Computed values

Si–Si bond scission by HF2⁻ in water for the silicon model cluster Si(OH)3–SiF3, 3 extra explicit H2O, [etchant] = 1 M, associative pathway | PBE0-D3(BJ)/SMD//B3LYP-D4 (remark: this method missed its lab check; the change with temperature is unreliable) | log10 of the Eyring rate per bond in s⁻¹ (80 °C, 1 mol/L of etchant): 6.6
OH⁻ attack on the Si–N bond of Si(SiH3)2(NH2)–NHSiH3 (SiRN cluster model) in water, 3 extra explicit H2O, [etchant] = 1 M, associative pathway | r2SCAN-D4/SMD//B3LYP-D4 (remark: this method missed its lab check; the change with temperature is unreliable; ωB97M-V's Si-N barriers are far below those from measured etch rates) | log10 of the Eyring rate per bond in s⁻¹ (80 °C, 1 mol/L of etchant): 4.2
aqueous oxidation of the SiH(OH)-Si back bond at an edge site of an H-capped Si10 cluster modelling silicon (100), by H2O2 with HF, stepwise oxidation mechanism, with 3 additional explicit waters, etchant as a preformed complex at 1 M | r2SCAN-D4/SMD//B3LYP-D4 (remark: this method missed its lab check; the change with temperature is unreliable) | log10 of the Eyring rate per bond in s⁻¹ (80 °C, 1 mol/L of preassociated etchant): 3.4
the aqueous cleavage of the Nb-O bond of NbO(OH)2-ONbO(OH)2 (a cluster model of Nb2O5) by HF with H3O⁺, 3 further explicit waters, etchant at 1 mol/L, its parts already together, a path on which the metal first binds the new group | PBE0-D3(BJ)/SMD//B3LYP-D4 (remark: this method missed its lab check; the change with temperature is unreliable; the metal has fewer neighbors than in many solids, so may react far more easily than its film; the metal may hold too few waters; ωB97M-V's barriers on metals are below measured ones; forms with a further bridge, which can be much lower, were left out) | log10 of the Eyring rate per bond in s⁻¹ (80 °C, 1 mol/L of preassociated etchant): 7.9
aqueous oxidation of the Si-Si bond of SiH(OSiH3)2-SiH3 (a cluster model of silicon's native oxide) by peracetic acid with HF, stepwise oxidation mechanism, with 3 additional explicit waters, etchant as a preformed complex at 1 M | r2SCAN-D4/SMD//B3LYP-D4 (remark: this method missed its lab check; the change with temperature is unreliable) | log10 of the Eyring rate per bond in s⁻¹ (80 °C, 1 mol/L of preassociated etchant): 2.1
Si–Si bond scission by OH⁻ in water for the silicon model cluster Si(SiH3)(OH)2–SiH3, 2 extra explicit H2O, [etchant] = 1 M, associative pathway | ωB97M-V/C-PCM//B3LYP-D4 (remark: this method missed its lab check; the change with temperature is unreliable) | log10 of the Eyring rate per bond in s⁻¹ (80 °C, 1 mol/L of etchant): 6.2
Si-O bond-cleavage reaction of Si(C(CH3)3)(OH)2-OSiH3 with HF in aqueous medium (cluster model of low-k film or silane monolayer), 3 extra explicit H2O, [etchant] = 1 M, associative pathway | LC-ωPBE-D3(BJ)/SMD//B3LYP-D4 (remark: this method missed its lab check; the change with temperature is unreliable) | log10 of the Eyring rate per bond in s⁻¹ (80 °C, 1 mol/L of etchant): -0.9
reaction of H3PO4 with Al(OH)2(H2O)–NHAl(OH)2(H2O) (model compound for AlN) that cleaves the Al–N linkage in aqueous solution, with 3 extra explicit water molecules and 1 M etchant, route where the new group first attaches to the metal | r2SCAN-D4/SMD//B3LYP-D4 (remark: this method missed its lab check; the change with temperature is unreliable; the metal has fewer neighbors than in many solids, so may react far more easily than its film; the metal may hold too few waters; ωB97M-V's barriers on metals are below measured ones; forms with a further bridge, which can be much lower, were left out) | log10 of the Eyring rate per bond in s⁻¹ (80 °C, 1 mol/L of etchant): 5.0 | log10 of the Eyring rate per bond in s⁻¹ (160 °C, 1 mol/L of etchant): 6.5
Ge-H bond cleavage of cluster GeH(SiH3)2-H (SiGe model) by H2O(aq) helped by H3PO4, explicit solvation by 3 extra waters, 1 molar etchant, direct channel, not via an adduct | PBE0-D3(BJ)/SMD//B3LYP-D4 (remark: this method missed its lab check; the change with temperature is unreliable; ωB97M-V's barriers for Ge and SiGe are far above those from measured etch rates) | log10 of the Eyring rate per bond in s⁻¹ (80 °C, 1 mol/L of etchant): -10.3 | log10 of the Eyring rate per bond in s⁻¹ (160 °C, 1 mol/L of etchant): -7.7
the aqueous cleavage of the W-O bond of WO2(OH)-OWO2OH (a cluster model of WO3) by acid hydrolysis with H3O⁺, 3 further explicit waters, etchant at 1 mol/L, hydrolysis | PBE0-D3(BJ)/SMD//B3LYP-D4 (remark: this method missed its lab check; the change with temperature is unreliable; the metal has fewer neighbors than in many solids, so may react far more easily than its film; the metal may hold too few waters; ωB97M-V's barriers on metals are below measured ones; forms with a further bridge, which can be much lower, were left out) | log10 of the Eyring rate per bond in s⁻¹ (80 °C, 1 mol/L of etchant): 5.5 | log10 of the Eyring rate per bond in s⁻¹ (160 °C, 1 mol/L of etchant): 4.8
Si(NH2)2(OH)-NHSiH3 + H2O reaction in aqueous solution (Si–N cleavage, silicon nitride cluster model), associative pathway in pure water, 4 extra explicit H2O | r2SCAN-D4/SMD//B3LYP-D4 (remark: this method missed its lab check; the change with temperature is unreliable; ωB97M-V's Si-N barriers are far below those from measured etch rates) | log10 of the Eyring rate per bond in s⁻¹ (80 °C, in pure water): 4.4 | log10 of the Eyring rate per bond in s⁻¹ (160 °C, in pure water): 4.1
the aqueous cleavage of the In-O bond of In(OH)F(H2O)-OIn(OH)2(H2O) (a cluster model of In2O3) by H3PO4, 3 further explicit waters, etchant at 1 mol/L, a path on which the metal first binds the new group | PBE0-D3(BJ)/SMD//B3LYP-D4 (remark: this method missed its lab check; the change with temperature is unreliable; the metal has fewer neighbors than in many solids, so may react far more easily than its film; the metal may hold too few waters; ωB97M-V's barriers on metals are below measured ones; forms with a further bridge, which can be much lower, were left out) | log10 of the Eyring rate per bond in s⁻¹ (80 °C, 1 mol/L of etchant): 6.5 | log10 of the Eyring rate per bond in s⁻¹ (160 °C, 1 mol/L of etchant): 7.5
Ge-O bond breaking by aqueous H2O2 in the GeF3-OSi(OH)3 cluster model of Ge silicate without splitting the etchant's O-O bond, 3 extra explicit H2O, [etchant] = 1 M, associative pathway | PBE0-D3(BJ)/SMD//B3LYP-D4 (remark: this method missed its lab check; the change with temperature is unreliable; counts from a minimum that may not be reached) | log10 of the Eyring rate per bond in s⁻¹ (80 °C, 1 mol/L of etchant): 6.5
reaction of H3PO4 with Zr(OH)3–OZr(OH)3 (model compound for ZrO2) that cleaves the Zr–O linkage in aqueous solution, with 6 extra explicit water molecules and 1 M etchant, route where the new group first attaches to the metal | ωB97M-V/C-PCM//B3LYP-D4 (remark: this method missed its lab check; the change with temperature is unreliable; the metal has fewer neighbors than in many solids, so may react far more easily than its film; the metal may hold too few waters; ωB97M-V's barriers on metals are below measured ones; forms with a further bridge, which can be much lower, were left out) | log10 of the Eyring rate per bond in s⁻¹ (80 °C, 1 mol/L of etchant): 0.6 | log10 of the Eyring rate per bond in s⁻¹ (160 °C, 1 mol/L of etchant): 3.0
aqueous oxidation of the Si-Si bond of SiH2(NH2)-SiH3 (a cluster model of silicon-rich nitride) by peracetic acid, extra explicit H2O: 3, etchant: 1 mol/L, reaction type: multistep oxidation | PBE0-D3(BJ)/SMD//B3LYP-D4 (remark: this method missed its lab check; the change with temperature is unreliable; probably overstates the barrier, as another protonated group would leave first) | log10 of the Eyring rate per bond in s⁻¹ (80 °C, 1 mol/L of etchant): 8.2